Simulation summary

crystal  system  functional  remark  result
amorphous Ga-Zn oxide (Ga:Zn = 1:1)  O atom (neighbours Ga at 1.86 Å (which has 5 O), Zn at 1.93 Å (4 O), Zn at 1.95 Å (5 O); 3.22 Å from the defect) at an O vacancy (charge +2; the missing O was bonded to 1 Ga and 3 Zn; nearest metals Ga at 2.5 Å, Zn at 2.6 Å, Zn at 2.7 Å, Zn at 2.8 Å and Ga at 3.6 Å)  HSE06 on r²SCAN geometries  such values missed their lab check; a learned potential made the glass; includes a lasting rearrangement of the glass  oxygen-17 quadrupolar coupling C_Q -2.92 MHz; asymmetry parameter η of the electric field gradient tensor 0.40
gas-phase reaction SnMe3(NHEt) → SnMe3 + NHEt  -  a collision-limit estimate on CCSD(T)//PBE0-D3(BJ)  not checked against measurements  upper-bound log10 k(p→∞) at 200 °C, with k in s⁻¹ -14.0; upper-bound log10 k(p→∞) at 300 °C, with k in s⁻¹ -8.3; upper-bound log10 k(p→∞) at 400 °C, with k in s⁻¹ -4.2